First-principles data

Crystal; Space group; Theory; Remark; Total magnetic moment per atom [μB/atom]
V4ZnO11; C2/m, monoclinic; r²SCAN; -; 0.00
CaCl2O2; P-3m1, trigonal; r²SCAN+rVV10; -; 0.00
KBaTlGe; F-43m; r²SCAN; -; 0.00
Sn5AlYCa2Sr3O18; P21/m, monoclinic; HSE06; -; 0.00
Mo5SiP4; P-6m2, hexagonal; r²SCAN; -; 0.00
MoV2O8; Cmm2, orthorhombic; r²SCAN+rVV10; -; 0.00
Fe4YCsAs4; P4/mmm, tetragonal; r²SCAN; -; 0.00
Mo5Ge3; I4/mcm; r²SCAN; -; 0.00
K6ZnGa4Ge17Si12; F-43m; r²SCAN; -; 0.00
B3AsSe2; P-3m1, trigonal; r²SCAN+rVV10; -; 0.00
BiCuTe; Pnma; r²SCAN+rVV10; -; 0.00
Be6CuCo; Fm-3m, cubic; r²SCAN; -; 0.13
CuSbTe2; C2/m, monoclinic; r²SCAN+rVV10; -; 0.00
NiGe2SiO7; P1; r²SCAN+U; the magnetic order is undecided; 0.00
TiAlSiO5; Pnma, orthorhombic; r²SCAN+U; -; 0.00
PtCo2Na2Te6; P-31m, trigonal; r²SCAN; -; 0.00